First-principles data

| crystal | symmetry | case | functional | remark | result |
|---|---|---|---|---|---|
| IrSn | P-3m1 | Zn substituting for Sn, 1 in 18 | r²SCAN | doubtful | substitution energy E_sub 1.26 eV |
| (001) tetragonal FeAlGe surface | P4/nmm | 16.4 Å film | PBEsol | - | WF 4.19 eV |